{"compound": "YLa₃O₆", "space_group": "R3̄", "method": "DFT (r2SCAN)", "K0 [GPa]": 97}
{"compound": "Cu3BiS4", "space_group": "P-43m", "method": "MACE-MPA-0 (machine-learned potential)", "K0 [GPa]": 59}
{"compound": "BaCuZn₃", "space_group": "Pm3̄m", "method": "DFT-PBEsol", "K0 [GPa]": 53}
{"compound": "YIrAl", "space_group": "P6̄2m", "method": "SevenNet-l3i5 (machine-learned potential)", "K0 [GPa]": 121}
{"compound": "Au₂CdGeSe₃Te", "space_group": "Cm", "method": "PET-MAD-S 1.6 (machine-learned potential)", "K0 [GPa]": 32}
{"compound": "Sc₃Al", "space_group": "Pm3̄m", "method": "HSEsol", "K0 [GPa]": 68}
{"compound": "MnCo₂Pt₉", "space_group": "P4/mmm", "method": "MACE-MPA-0 (machine-learned potential)", "K0 [GPa]": 242}
{"compound": "CuCo₃Al₂", "space_group": "P4/mmm", "method": "DFT-PBEsol", "K0 [GPa]": 194}
{"compound": "CaTiN₂", "space_group": "Pmmn", "method": "DFT (r2SCAN)", "K0 [GPa]": 130}
{"compound": "MnPd₃Ag₄", "space_group": "Immm", "method": "MACE-MPA-0 (machine-learned potential)", "K0 [GPa]": 108}
{"compound": "Pt₅IrGe₃", "space_group": "Amm2", "method": "PET-OMat-S (machine-learned potential)", "K0 [GPa]": 172}
{"compound": "LuAuO₂", "space_group": "R3̄m", "method": "SevenNet-l3i5 (machine-learned potential)", "K0 [GPa]": 121}
{"compound": "YNi₄InAl₂", "space_group": "R3̄m", "method": "DFT (r2SCAN)", "K0 [GPa]": 88}
{"compound": "Y₃CuO", "space_group": "P4/mbm", "method": "DFT (LDA)", "K0 [GPa]": 96}
{"compound": "Pt₃Cu₂", "space_group": "R3̄m", "method": "EAM (force field)", "K0 [GPa]": 183}
{"compound": "TaV₂ Laves phase", "space_group": "Fd3̄m", "method": "DFT (r2SCAN)", "K0 [GPa]": 208, "measured": "bulk modulus = 200 GPa (C15, at low temperatures)"}
{"compound": "B₄As₃P", "space_group": "P4̄3m", "method": "DFT-PBEsol", "K0 [GPa]": 148}
{"compound": "Hf2Al", "space_group": "I4/mmm", "method": "PET-OMat-S (machine-learned potential)", "K0 [GPa]": 108}
{"compound": "Ti3Ru2Ir", "space_group": "I4/mmm", "system": "I4/mmm order with 67% unlike pairs", "method": "PET-MAD-S 1.6 (machine-learned potential)", "K0 [GPa]": 165}
{"compound": "Ag4Au5Mn", "space_group": "P2/m", "method": "PET-OMat-S (machine-learned potential)", "remark": "not the ground state", "K0 [GPa]": 107}
{"compound": "C4H4TlI3N2", "space_group": "P-1", "method": "PET-MAD-S 1.6+D3(BJ) (machine-learned potential)", "K0 [GPa]": 8}
{"compound": "Pd8Li", "space_group": "I4/mmm", "method": "GFN1-xTB (tight binding)", "K0 [GPa]": 126}
{"compound": "BaTiV₂O₈", "space_group": "P3̄m1", "method": "WC", "K0 [GPa]": 84}
{"compound": "Sr2Bi2O7", "space_group": "C2/m", "method": "DFT (r2SCAN)", "K0 [GPa]": 68}